ωB97X-D3(BJ) gives gaseous W(C2H4)(CO)5⁻ (doublet, anion of: pentacarbonyl(ethylene)tungsten) (remark: the ion is at best metastable) a shortest W–C bond length (central atom to ligand) of 2.016 Å, a longest center-to-ligand W–C distance of 2.317 Å, a narrowest C–W–C angle of 67 °, a largest ∠C–W–C of 172 °, a smallest C-W-C2H4 angle of 86 degrees and a largest C-W-C2H4 angle of 177 degrees.
ωB97X-D3(BJ) gives gaseous W(CO)4(SMe2) (name: tetracarbonyl(dimethyl sulfide)tungsten) a shortest W–C bond length (central atom to ligand) of 1.931 Å, a longest center-to-ligand W–C distance of 2.045 Å, a d(W–S) of 2.479 Å, a narrowest C–W–C angle of 87 °, a largest ∠C–W–C of 173 ° and a minimum bond angle θ(C–W–S) of 93 °.
ωB97X-D3(BJ) predicts that gaseous W(CO)4(PH3) (name: tetracarbonyl(phosphine)tungsten) has a shortest W–C bond length (central atom to ligand) of 1.936 Å, a longest center-to-ligand W–C distance of 2.051 Å, a d(W–P) of 2.460 Å, a narrowest C–W–C angle of 89 °, a largest ∠C–W–C of 177 ° and a minimum bond angle θ(C–W–P) of 90 °.
ωB97X-D3(BJ) gives gaseous W(CO)4(N2)⁻ (doublet, anion of: tetracarbonyl(dinitrogen)tungsten) a shortest W–C bond length (central atom to ligand) of 1.940 Å, a longest center-to-ligand W–C distance of 2.034 Å, a centre-to-ligand W–N distance of 2.109 Å, a narrowest C–W–C angle of 88 °, a largest ∠C–W–C of 169 ° and a minimum bond angle θ(C–W–N) of 91 °.
ωB97X-D3(BJ) predicts that gaseous WCp(CO)2(NO) (name: dicarbonyl(cyclopentadienyl)(nitrosyl)tungsten) has a shortest W–C bond length (central atom to ligand) of 1.995 Å, a longest center-to-ligand W–C distance of 2.369 Å, a d(W–N) of 1.807 Å, a carbon–tungsten–carbon angle of 89 °, an angle at W between C and the center of the Cp ring of 122 ° and an angle subtended at W by C and N of 91 °.
ωB97X-D3(BJ) predicts that gaseous W(CO)5(OH2)⁺ (doublet, cation of: aquapentacarbonyltungsten) has a shortest W–C bond length (central atom to ligand) of 2.039 Å, a longest center-to-ligand W–C distance of 2.102 Å, a centre-to-ligand W–O distance of 2.230 Å, a narrowest C–W–C angle of 85 °, a largest ∠C–W–C of 179 ° and a minimum bond angle θ(C–W–O) of 90 °.
ωB97X-D3(BJ) gives gaseous W(CO)4(OH2)⁺ (doublet, cation of: aquatetracarbonyltungsten) a shortest W–C bond length (central atom to ligand) of 2.013 Å, a longest center-to-ligand W–C distance of 2.071 Å, a centre-to-ligand W–O distance of 2.178 Å, a narrowest C–W–C angle of 85 °, a largest ∠C–W–C of 179 ° and a minimum bond angle θ(C–W–O) of 91 °.
ωB97X-D3(BJ) gives gaseous W(tBu)F5⁺ (doublet, in loosely held pieces, cation of: (tert-butyl)pentafluorotungsten) a W-C distance (min.) of 3.982 Å and a W-F distance (min.) of 1.810 Å.
PBE0-D3(BJ) predicts that gaseous W(CO)5(PMe3) has a closest W-C separation between the central atom and its ligands of 2.009 Å, a r_max(W–C), central atom to ligand of 2.034 Å, a W-L bond length (L bound through P) of 2.495 Å, an IAO partial charge of the central W atom of 0.12 e and a Q_Bader of the central W of 1.44 e.
PBE0-D3(BJ) gives gaseous W(CO)5(NH3) a closest W-C separation between the central atom and its ligands of 1.971 Å, a r_max(W–C), central atom to ligand of 2.035 Å, a W-L bond length (L bound through N) of 2.329 Å, an IAO partial charge of the central W atom of 0.23 e and a Q_Bader of the central W of 1.54 e.
ωB97X-D3(BJ) gives gaseous W(C2Me2)(CO)4⁻ (doublet, anion of: (2-butyne)tetracarbonyltungsten) a shortest W–C bond length (central atom to ligand) of 2.025 Å, a longest center-to-ligand W–C distance of 2.105 Å, a narrowest C–W–C angle of 80 °, a largest ∠C–W–C of 136 °, a smallest C-W-C2Me2 angle of 112 degrees and a largest C-W-C2Me2 angle of 117 degrees.
ωB97X-D3(BJ) predicts that gaseous W(CO)3(NH3)⁻ (doublet, anion of: amminetricarbonyltungsten) has a shortest W–C bond length (central atom to ligand) of 1.910 Å, a longest center-to-ligand W–C distance of 1.946 Å, a d(W–N) of 2.318 Å, a narrowest C–W–C angle of 83 °, a largest ∠C–W–C of 87 ° and a minimum bond angle θ(C–W–N) of 99 °.